gaseous Si(CH2SiMe3)F3, name: trifluoro(trimethylsilylmethyl)silane; B2GP-PLYP-D3(BJ)//ωB97X-D3(BJ) (remark: the ion is at best metastable; a dipole-bound anion wouldn't show in this basis); electron affinity E(optimized neutral) − E(optimized anion): -0.91 eV
gaseous AlCl, name: aluminium monochloride; CCSD(T)//ωB97X-D3(BJ) (remark: not checked against measurements; more diffuse functions might bind the anion more); electron affinity E(optimized neutral) − E(optimized anion): 0.14 eV; E(neutral) − E(anion) at the anion's equilibrium geometry: 0.23 eV
gaseous TiF2(NMe2), name: (dimethylamido)difluorotitanium; ωB97M-V//ωB97X-D3(BJ) (remark: not checked against measurements; a ground state's spin is unsure); electron affinity E(optimized neutral) − E(optimized anion): 0.51 eV; E(neutral) − E(anion) at the anion's equilibrium geometry: 1.20 eV
gaseous ZrCpMe, name: (cyclopentadienyl)(methyl)zirconium; CCSD(T)//ωB97X-D3(BJ) (remark: not checked against measurements; a ground state's spin is unsure); electron affinity E(optimized neutral) − E(optimized anion): 0.50 eV; E(neutral) − E(anion) at the anion's equilibrium geometry: 0.51 eV
gaseous AlMe2(OH), name: hydroxodimethylaluminium; ωB97M-V//ωB97X-D3(BJ) (remark: not checked against measurements; the ion is at best metastable); electron affinity E(optimized neutral) − E(optimized anion): -0.23 eV; E(neutral) − E(anion) at the anion's equilibrium geometry: 0.48 eV
gaseous Ir, name: iridium atom; ωB97M-V//ωB97X-D3(BJ) (remark: not checked against measurements); electron affinity E(optimized neutral) − E(optimized anion): 1.39 eV
gaseous CF3CC; ωB97M-V//ωB97X-D3(BJ) (remark: not checked against measurements); electron affinity E(optimized neutral) − E(optimized anion): 4.19 eV
gaseous SO2H2, name: dihydridodioxosulfur; B2GP-PLYP-D3(BJ)//ωB97X-D3(BJ) (remark: the ion is at best metastable; a dipole-bound anion wouldn't show in this basis); electron affinity E(optimized neutral) − E(optimized anion): -0.15 eV
gaseous SeEt2, name: diethylselenium; B2GP-PLYP-D3(BJ)//ωB97X-D3(BJ) (remark: not checked against measurements; the ion is at best metastable); adiabatic electron affinity (anion is a weakly bound complex of fragments): -0.64 eV; VDE of the anionic complex of weakly interacting fragments: 1.89 eV
gaseous CF3CF=CH2, name: 2,3,3,3-tetrafluoropropene; B2GP-PLYP-D3(BJ)//ωB97X-D3(BJ) (remark: the ion is at best metastable); electron affinity E(optimized neutral) − E(optimized anion): -0.44 eV
gaseous Fe(CO)2(NO), name: dicarbonyl(nitrosyl)iron; r2SCAN-D4//ωB97X-D3(BJ) (remark: not checked against measurements; a ground state's spin is unsure); electron affinity E(optimized neutral) − E(optimized anion): 2.02 eV
gaseous Co(SiH3), name: (silyl)cobalt; B2GP-PLYP-D3(BJ)//ωB97X-D3(BJ) (remark: not checked against measurements; the double hybrid and the other functionals disagree; a ground state's spin is unsure; an electronic state is unsure); electron affinity E(optimized neutral) − E(optimized anion): 0.07 eV; E(neutral) − E(anion) at the anion's equilibrium geometry: 0.28 eV
gaseous SiBr(NMe2)3, name: bromotris(dimethylamino)silane; r2SCAN-D4//ωB97X-D3(BJ) (remark: not checked against measurements; the ion is at best metastable; a dipole-bound anion wouldn't show in this basis); electron affinity E(optimized neutral) − E(optimized anion): -0.46 eV
gaseous SOF4, name: thionyl tetrafluoride; B2GP-PLYP-D3(BJ)//ωB97X-D3(BJ); electron affinity E(optimized neutral) − E(optimized anion): 2.43 eV
gaseous In(C5Me5)Me, name: methyl(pentamethylcyclopentadienyl)indium; ωB97M-V//ωB97X-D3(BJ) (remark: not checked against measurements; a structure keeps a stray imaginary mode); AEA (anion rearranges): 1.66 eV; vertical detachment energy of the isomerized anion: 2.41 eV
gaseous CoCp(C2H4)2, name: (cyclopentadienyl)bis(ethylene)cobalt; ωB97M-V//ωB97X-D3(BJ) (remark: not checked against measurements; the double hybrid and the other functionals disagree; spin-contaminated); electron affinity E(optimized neutral) − E(optimized anion): 0.44 eV; E(neutral) − E(anion) at the anion's equilibrium geometry: 0.91 eV
gaseous FeCp2, name: bis(cyclopentadienyl)iron; B2GP-PLYP-D3(BJ)//ωB97X-D3(BJ) (remark: not checked against measurements; the ion is at best metastable); electron affinity E(optimized neutral) − E(optimized anion): -0.43 eV; E(neutral) − E(anion) at the anion's equilibrium geometry: 0.92 eV
gaseous AsMe(NCO), name: (isocyanato)(methyl)arsenic; ωB97M-V//ωB97X-D3(BJ) (remark: not checked against measurements); electron affinity E(optimized neutral) − E(optimized anion): 1.34 eV
gaseous Mo(SiMe3)F5, name: pentafluoro(trimethylsilyl)molybdenum; ωB97M-V//ωB97X-D3(BJ) (remark: not checked against measurements; spin-contaminated; lacks the spin-orbit correction; the neutral has a lower form); adiabatic electron affinity (anion is a weakly bound complex of fragments): 3.87 eV
gaseous CH2ICH2; ωB97M-V//ωB97X-D3(BJ) (remark: not checked against measurements); adiabatic electron affinity (anion is a weakly bound complex of fragments): 3.34 eV
gaseous AlMe2(NEt2), name: (diethylamido)dimethylaluminium; PBE0-D3(BJ)//ωB97X-D3(BJ) (remark: not checked against measurements; the ion is at best metastable); electron affinity E(optimized neutral) − E(optimized anion): -0.13 eV; E(neutral) − E(anion) at the anion's equilibrium geometry: 0.53 eV
gaseous SiHF2Br, name: bromodifluorosilane; B2GP-PLYP-D3(BJ)//ωB97X-D3(BJ) (remark: not checked against measurements); electron affinity E(optimized neutral) − E(optimized anion): 0.08 eV; E(neutral) − E(anion) at the anion's equilibrium geometry: 2.48 eV
gaseous HOPHO; ωB97M-V//ωB97X-D3(BJ) (remark: not checked against measurements); electron affinity E(optimized neutral) − E(optimized anion): 1.96 eV
gaseous HfF4(thf), name: tetrafluoro(tetrahydrofuran)hafnium; PBE0-D3(BJ)//ωB97X-D3(BJ) (remark: not checked against measurements; the ion is at best metastable; a dipole-bound anion wouldn't show in this basis); electron affinity E(optimized neutral) − E(optimized anion): -0.40 eV
gaseous MoF5(NCO), name: pentafluoro(isocyanato)molybdenum; B2GP-PLYP-D3(BJ)//ωB97X-D3(BJ) (remark: not checked against measurements; a structure keeps a stray imaginary mode); electron affinity E(optimized neutral) − E(optimized anion): 4.09 eV; E(neutral) − E(anion) at the anion's equilibrium geometry: 4.34 eV
gaseous CF3CH=CHF, name: (E)-1,3,3,3-tetrafluoropropene; PBE0-D3(BJ)//ωB97X-D3(BJ) (remark: this method's mean absolute error is over its lab check's limit; the ion is at best metastable); electron affinity E(optimized neutral) − E(optimized anion): -0.29 eV
gaseous SbH(SH), name: hydrido(sulfanyl)antimony; ωB97M-V//ωB97X-D3(BJ) (remark: not checked against measurements); electron affinity E(optimized neutral) − E(optimized anion): 1.51 eV
gaseous Nb(O)Me2, name: dimethyloxoniobium; CCSD(T)//ωB97X-D3(BJ) (remark: not checked against measurements; a ground state's spin is unsure); electron affinity E(optimized neutral) − E(optimized anion): 1.03 eV; E(neutral) − E(anion) at the anion's equilibrium geometry: 1.44 eV
gaseous InMe3(NH3), name: amminetrimethylindium; PBE0-D3(BJ)//ωB97X-D3(BJ) (remark: not checked against measurements; the ion is at best metastable; a dipole-bound anion wouldn't show in this basis); adiabatic electron affinity (anion is a weakly bound complex of fragments): -0.18 eV
gaseous PtMe2(cod), name: (1,5-cyclooctadiene)dimethylplatinum; r2SCAN-D4//ωB97X-D3(BJ) (remark: not checked against measurements; more diffuse functions might bind the anion more; the ion is at best metastable; a dipole-bound anion wouldn't show in this basis); electron affinity E(optimized neutral) − E(optimized anion): -0.10 eV
gaseous ZrHCl2, name: dichlorohydridozirconium; ωB97M-V//ωB97X-D3(BJ) (remark: not checked against measurements; a ground state's spin is unsure); electron affinity E(optimized neutral) − E(optimized anion): 1.30 eV; E(neutral) − E(anion) at the anion's equilibrium geometry: 1.46 eV
gaseous SiMe2(iBu), name: isobutyldimethylsilicon; PBE0-D3(BJ)//ωB97X-D3(BJ) (remark: this method's mean absolute error is over its lab check's limit); electron affinity E(optimized neutral) − E(optimized anion): 0.81 eV